First-principles data

When an O atom (bonded to 1 In and 3 Zn; 3.61 Å from the defect) at an O vacancy with one H 2.3 Å away (charge -1; as H on metal; the missing O was bonded to 1 In and 4 Zn; the metals nearest to the vacant site are Zn at 1.5 Å, Zn at 1.7 Å, Zn at 2.0 Å, Zn at 2.4 Å and In at 2.4 Å) in amorphous In-Zn oxide (In:Zn = 1:5) is calculated with r²SCAN (remark: such values missed their lab check; a learned potential made the glass; it may ionize in a larger cell; metals trap two of the electrons, and in HSE06 such forms are almost never as stable as charge +1), the ¹⁷O C_Q is 2.70 MHz and the quadrupole asymmetry parameter η is 0.72.
When an O atom (bonded to 1 In, 1 Ga and 1 Zn; 3.92 Å from the defect) at an O vacancy (charge 0; the missing O was bonded to 1 In, 1 Ga and 1 Zn; nearest metals In at 2.3 Å, Zn at 2.3 Å, Ga at 2.6 Å, Ga at 2.6 Å and Zn at 3.2 Å) in amorphous oxide with a metal composition of In:Ga:Zn = 1:4:1 is calculated with LAK on r2SCAN geometries (remark: such values missed their lab check; a learned potential made the glass; it may ionize in a larger cell; includes a lasting rearrangement of the glass), the ¹⁷O C_Q is -4.54 MHz.
When an O atom (bonded to 3 In; 3.37 Å from the defect) at an O vacancy (charge +2; the missing O was bonded to 3 In; nearest metals In at 2.3 Å, In at 2.5 Å, In at 2.8 Å, In at 3.2 Å and In at 3.2 Å) in amorphous oxide of In and Zn in the atomic ratio 5:1 is calculated with r²SCAN (remark: such values missed their lab check; a learned potential made the glass), the ¹⁷O C_Q is 4.82 MHz and the quadrupole asymmetry parameter η is 0.65.
When an O atom (neighbours Zn at 1.88 Å (which has 4 O), In at 2.08 Å (6 O), Zn at 2.11 Å (5 O), In at 2.40 Å (6 O); 2.57 Å from the defect) at interstitial H (charge -1; as H on metal; nearest metals Zn at 1.8 Å, In at 1.9 Å, In at 2.9 Å, In at 3.3 Å and In at 3.4 Å) in amorphous oxide with a metal composition of In:Ga:Zn = 10:1:1 is calculated with HSE06 on r2SCAN geometries (remark: such values missed their lab check; a learned potential made the glass; the structure isn't a minimum in HSE06; usually not the lowest form at this charge), the ¹⁷O C_Q is -1.97 MHz and the quadrupole asymmetry parameter η is 0.51.
We ran HSE06 on r2SCAN geometries on an O atom (bonded to 2 Ga and 1 Zn; 3.79 Å from the defect) at an O vacancy with one H 2.4 Å away (charge -1; as H on metal; the missing O was bonded to 3 Ga; the metals nearest to the vacant site are Ga at 1.5 Å, Ga at 1.7 Å, Ga at 2.1 Å, Ga at 3.1 Å and Zn at 3.4 Å) in amorphous Ga-Zn oxide (Ga:Zn = 5:1) (remark: such values missed their lab check; a learned potential made the glass; metals trap two of the electrons) and found that its ¹⁷O C_Q is 6.10 MHz.
We ran HSE06 on r2SCAN geometries on an O atom (bonded to 3 Ga at 1.82 to 1.93 Å) (the lower in coupling of 2 such) in glassy Ga2O3 (sample 7, generated by quenching, no defect introduced) (remark: such values missed their lab check; a learned potential made the glass) and found that its ¹⁷O C_Q is 3.68 MHz.
When an O atom (bonded to 2 Ga and 1 Zn; 2.99 Å from the defect) at an O vacancy holding two H (charge +2; as one H on metal and a hydroxyl; the missing O was bonded to 2 Ga and 1 Zn; nearest metals Ga at 1.7 Å, Ga at 1.9 Å, Zn at 2.3 Å, Zn at 2.7 Å and Ga at 3.4 Å) in amorphous Ga-Zn oxide (Ga:Zn = 1:1) is calculated with r²SCAN (remark: such values missed their lab check; a learned potential made the glass), the ¹⁷O C_Q is 5.94 MHz and the quadrupole asymmetry parameter η is 0.68.
When an O atom (bonded to 1 In and 3 Zn; 3.32 Å from the defect) at interstitial H (charge +1; as a hydroxyl; nearest metals Zn at 2.4 Å, Zn at 2.5 Å, Zn at 2.7 Å, In at 2.8 Å and Zn at 3.0 Å) in amorphous oxide of In and Zn in the atomic ratio 1:3 is calculated with r²SCAN (remark: such values missed their lab check; a learned potential made the glass), the ¹⁷O C_Q is 2.06 MHz and the quadrupole asymmetry parameter η is 0.52.
When an O atom (bonded to 1 In, 1 Ga and 1 Zn; 2.84 Å from the defect) at an O vacancy with one H 2.5 Å away (charge -1; as H on metal; the missing O was bonded to 1 In and 2 Zn; the metals nearest to the vacant site are Zn at 1.2 Å, In at 1.9 Å, Zn at 2.8 Å, Ga at 3.1 Å and Ga at 3.4 Å) in low-density amorphous InGaZnO4 (5.24 g/cm³) is calculated with r²SCAN (remark: such values missed their lab check; a learned potential made the glass; metals trap two of the electrons, and in HSE06 such forms are almost never as stable as charge +1), the ¹⁷O C_Q is 4.92 MHz and the quadrupole asymmetry parameter η is 0.25.
When an O atom (bonded to 2 Ga and 2 Zn; 2.53 Å from the defect) at interstitial H (charge +1; as a hydroxyl; nearest metals Ga at 2.4 Å, Ga at 2.4 Å, Zn at 2.6 Å, Zn at 2.7 Å and In at 2.8 Å) in amorphous oxide with a metal composition of In:Ga:Zn = 1:2:1 is calculated with r²SCAN (remark: such values missed their lab check; a learned potential made the glass; the sign means little, as η is near 1), the ¹⁷O C_Q is -1.30 MHz and the quadrupole asymmetry parameter η is 0.99.
When an O atom (bonded to 1 In, 2 Ga and 1 Zn at 1.87 to 2.57 Å) in amorphous oxide with a metal composition of In:Ga:Zn = 3:2:1 (sample 8, generated by quenching, no defect introduced) is calculated with HSE06 on r2SCAN geometries (remark: such values missed their lab check; a learned potential made the glass), the ¹⁷O C_Q is 2.78 MHz.
When an O atom (bonded to 2 Ga and 1 Zn at 1.88 to 2.03 Å) in amorphous Ga-Zn oxide (Ga:Zn = 2:1) (defect-free, quenched sample 3) is calculated with r²SCAN (remark: such values missed their lab check; a learned potential made the glass), the ¹⁷O C_Q is 5.65 MHz and the quadrupole asymmetry parameter η is 0.09.
We ran r²SCAN on an O atom (bonded to 4 In at 2.13 to 2.31 Å) in amorphous oxide of In and Ga in the atomic ratio 3:1 (sample 7, generated by quenching, no defect introduced) (remark: such values missed their lab check; a learned potential made the glass; the sign means little, as η is near 1) and found that its ¹⁷O C_Q is -1.90 MHz and its quadrupole asymmetry parameter η is 0.94.
When an O atom (bonded to 1 In and 2 Ga; 2.52 Å from the defect) at an O vacancy holding one H (charge +1; as H on metal; the missing O was bonded to 1 In and 2 Ga; nearest metals Ga at 1.6 Å, In at 2.2 Å, Ga at 2.8 Å, In at 3.4 Å and Ga at 3.6 Å) in amorphous oxide of In and Ga in the atomic ratio 1:1 is calculated with LAK on r2SCAN geometries (remark: such values missed their lab check; a learned potential made the glass; includes a lasting rearrangement of the glass), the ¹⁷O C_Q is 5.86 MHz.
We ran r²SCAN on an O atom (bonded to 3 Ga at 1.84 to 2.15 Å) in amorphous In-Ga oxide (In:Ga = 1:5) (defect-free, quenched sample 8) (remark: such values missed their lab check; a learned potential made the glass) and found that its ¹⁷O C_Q is 5.02 MHz and its quadrupole asymmetry parameter η is 0.49.
When an O atom (bonded to 3 In and 1 Zn; 3.92 Å from the defect) at interstitial H (charge +1; as a hydroxyl; nearest metals Zn at 2.2 Å, In at 2.6 Å, In at 2.7 Å, In at 2.7 Å and In at 2.9 Å) in amorphous In-Zn oxide (In:Zn = 1:1) is calculated with HSE06 on r2SCAN geometries (remark: such values missed their lab check; a learned potential made the glass), the ¹⁷O C_Q is -1.71 MHz.